{"compound": "Cu", "space_group": "Fm-3m", "system": "free-standing 0.72 nm thick (100) film, 4 atomic layers, with 7.8 O atoms/nm² adsorbed in an ordered layer on the top face, 300 K, current along [011], by projection on atomic spheres", "method": "DFT-r2SCAN", "share of the ballistic conductance (on the adsorbed O) [%]": 6.2, "share of the ballistic conductance (layer 1 from the top) [%]": 19.9, "share of the ballistic conductance (layer 2 from the top) [%]": 22.5, "share of the ballistic conductance (layer 3 from the top) [%]": 26.3, "share of the ballistic conductance (layer 4 from the top) [%]": 24.9}
{"compound": "β-Si3N4(0001) with 6.0 OH and 6.0 NH per nm², carrying the product of O-H* + MoO2(acac)2 → O-MoO2(acac)* + Hacac", "system": "H2 adsorbed, supercell area 1.50 nm², p_gas = 10 Pa", "method": "transition-state theory on ωB97M-V//r2SCAN+rVV10", "remark": "not checked against measurements; the slab has a lower form", "log10 of the equilibrium fractional coverage by the intact molecule, ignoring reactions (250 °C)": -7.4}
{"compound": "gaseous Zr(OEt)4⁺", "system": "doublet, cation of: tetraethoxozirconium", "method": "ωB97X-D3(BJ)", "zero-point energy [eV]": 7.604}
{"compound": "Si(111) whose top-layer Si atoms each carry one Cl", "system": "etch step (*Si)2SiCl2 → the surface without it + SiCl2(g) (SiCl2 leaving; once the site has reacted with 1 HCl), 1.15 nm² surface cell", "method": "HSE06-D3(BJ)//r2SCAN+rVV10", "remark": "r2SCAN+rVV10 missed its lab check on desorption; includes the strain of a crowded layer", "reaction energy (to the separated products) [eV]": 2.41, "desorption energy of the gaseous product [eV]": 0.54}
{"compound": "W", "space_group": "Im-3m", "system": "under uniaxial strain perpendicular to (111), in-plane lattice parameters fixed", "method": "DFT-r2SCAN", "true tensile stress (at 18% tensile strain) [GPa]": 46.6, "true tensile stress (at 21% tensile strain) [GPa]": 49.3, "true tensile stress (at 24% tensile strain) [GPa]": 51.3, "true tensile stress (at 27% tensile strain) [GPa]": 52.8, "true tensile stress (at 30% tensile strain) [GPa]": 53.7, "true tensile stress (at 33% tensile strain) [GPa]": 53.9}
{"compound": "amorphous multicomponent oxide with In, Ga and Zn cations in a mole ratio of 1:3:6", "system": "O atom (bonded to 1 In, 1 Ga and 2 Zn; 3.41 Å from the defect) at interstitial H (charge -1; as a hydroxyl; nearest metals Zn at 2.4 Å, Zn at 2.4 Å, Zn at 2.6 Å, Ga at 2.7 Å and Ga at 2.8 Å)", "method": "HSE06 on r2SCAN geometries", "remark": "such values missed their lab check; a learned potential made the glass; metals trap two of the electrons, and in HSE06 such forms are almost never as stable as charge +1; includes a lasting rearrangement of the glass", "quadrupole coupling C_Q of ¹⁷O [MHz]": -3.28}
{"compound": "SiO2(101) (α-cristobalite, single SiOH: 4.9 nm⁻²)", "system": "surface O atom (bonded to Si, and to W of the adsorbate; 0.1 Å below the adsorbate-free surface's top heavy atom) beside the adsorbed product of the step O-WF5* + Si2H6 → O-WHF4* + SiH2(SiH3)F (earlier: WF6 binds at O-H and loses F as HF), adsorbate coverage of 0.61 per nm²", "method": "r2SCAN on r2SCAN+rVV10 geometries", "remark": "the product may have lower forms", "Bader charge of O (ground state) [e]": -1.31, "Bader charge of O (with the core hole, counting its charge) [e]": -0.79}
{"compound": "La-doped wurtzite Al0.67Sc0.33N with La on 4.17% of cation sites", "system": "stress-free, Al30Sc16La2N48 SQS supercell, one configuration, monodomain", "method": "DFT-PBEsol", "remark": "not checked against measurements", "piezoelectric constant e33 [C/m²]": 2.64, "piezoelectric constant e31 [C/m²]": -0.71, "piezoelectric constant e15 [C/m²]": -0.34, "piezoelectric constant e31,f of a clamped film [C/m²]": -2.51}
{"compound": "amorphous multicomponent oxide with In, Ga and Zn cations in a mole ratio of 5:1:3", "system": "Zn atom (bonded to 4 O at 1.92 to 2.04 Å), defect-free, melt-quenched sample 2", "method": "r2SCAN with semicore states", "remark": "such values missed their lab check; a learned potential made the glass", "quadrupole coupling C_Q of ⁶⁷Zn [MHz]": -17.3}
{"compound": "amorphous HfO2 with 6.7 OH per nm²", "system": "C atom (bonded to 2 H and 2 C; 0.3 Å above the adsorbate-free surface's top heavy atom) of intact adsorbed BuSH, coverage 0.84 per nm²", "method": "PBEsol ΔSCF on r2SCAN+rVV10 geometries", "remark": "its lab check passed, but had no case like this; one small patch, and a learned potential made the glass", "core-level C 1s binding energy (from the vacuum level of the adsorbate-free surface, calibrated to one measured line) [eV]": 289.71}
{"compound": "parallel bilayer of CdI2-type CaCl2 on InSe in AbbA BcA stacking", "system": "stacking listed bottom to top, anions in uppercase, layers strained to a common in-plane lattice constant", "method": "HSE06-D3(BJ) on r2SCAN+rVV10 geometries", "remark": "not checked against measurements", "electrostatic potential step (vacuum above minus below) [mV]": 102.6}
{"compound": "adlayer of C6H6 on the Si-terminated (111) surface of C54 TiSi2", "system": "surface cell area 1.36 nm²", "method": "rev-vdW-DF2", "remark": "the surface itself rearranges; a forced packing, past saturation", "work function (4.4 per nm²) [eV]": 3.56, "mean Bader charge per adsorbate (4.4 per nm²) [e]": -1.27}
{"compound": "cubic diamond (C)", "system": "substitutional Zn atom, lowest-energy configuration for each charge state", "method": "DD-r2SCAN", "remark": "the spin is unsure", "lowest principal value of the elastic dipole (positive if it expands the crystal) (charge 0) [eV]": 24.9, "middle principal value of the elastic dipole (positive if it expands the crystal) (charge 0) [eV]": 25.3, "highest principal value of the elastic dipole (positive if it expands the crystal) (charge 0) [eV]": 37.7}
{"compound": "3C-SiC", "space_group": "F-43m", "system": "Y at the C position, off-centre Y configuration, q = +3, n_def = 1 × 10^20 cm^-3, phonon–electron scattering omitted", "method": "HSE06 (partly with r2SCAN force constants) + T-matrix and Boltzmann transport", "remark": "the same calculation in r2SCAN missed its lab check on dopants that give free carriers; the defect's scattering is probably a little low; may not be converged in the phonon mesh; from a small supercell, whose images affect the defect strongly", "lattice thermal conductivity at 300 K (free paths limited by boundaries to 20 nm) [W/(m K)]": 25.6, "lattice thermal conductivity at 300 K (free paths limited by boundaries to 100 nm) [W/(m K)]": 47.7, "lattice thermal conductivity at 300 K (free paths limited by boundaries to 1000 nm) [W/(m K)]": 67.1}
{"compound": "neutral B atom interacting with a neutral Ar atom in vacuum", "system": "lowest-energy electronic solution found, vs. two non-interacting atoms", "method": "scalar-relativistic LDA", "remark": "not checked against measurements", "interaction energy (0.07 Å apart) [eV]": 11567.3, "interaction energy (0.1 Å apart) [eV]": 6857.5, "interaction energy (0.125 Å apart) [eV]": 4831.5, "interaction energy (0.15 Å apart) [eV]": 3586.9, "interaction energy (0.2 Å apart) [eV]": 2183.1, "interaction energy (0.25 Å apart) [eV]": 1422.4}
{"compound": "aqueous cleavage of the Sn-O bond of Sn(OH)3-OSn(OH)2CH3 (a cluster model of a tin-oxo resist) by F⁻", "system": "pathway with the entering group first bound to the metal, at 1 M etchant with 3 more explicit waters", "method": "ωB97M-V/SMD//B3LYP-D4", "remark": "this method missed its lab check; the change with temperature is unreliable; the metal has fewer neighbors than in many solids, so may react far more easily than its film; the metal may hold too few waters; ωB97M-V's barriers on metals are below measured ones; forms with a further bridge, which can be much lower, were left out", "Gibbs energy barrier at 80 °C (largest rise from the reactants or any minimum reached first) [kJ/mol]": 51.5, "log10 of the Eyring rate per bond in s⁻¹ (80 °C, 1 mol/L of etchant)": 5.3}